Computed values

Within rev-vdW-DF2//r2SCAN+rVV10, the reaction MoOCl4 → MoOCl3* + Cl* on amorphous WO3 with an OH density of 4.1 nm⁻², as a model of native W oxide (1.46 nm² supercell) (remark: not checked against measurements; one patch of a glass that a learned potential made) is found to have a reaction energy from the separated reactants to the adsorbed products of -0.96 eV.